r2SCAN+rVV10 predicts that an unsupported (100) slab of rutile TiO2 (space group P42/mnm) containing 6 cation layers (2×2 cell, with 3 HF taken up on each face per 54 Å² cell) (remark: not checked against measurements) has a mean bond length of O bound to 3 cations (at the surface) of 1.97 Å, a mean Bader charge of O bound to 3 cations (at the surface) of -1.18 e, a mean bond length of OH bound to 2 cations (at the surface) of 1.98 Å, a mean Bader charge of OH bound to 2 cations (at the surface) of -0.59 e, a mean bond length of H2O bound to 1 cation (at the surface) of 2.13 Å and a mean Bader charge of H2O bound to 1 cation (at the surface) of 0.07 e.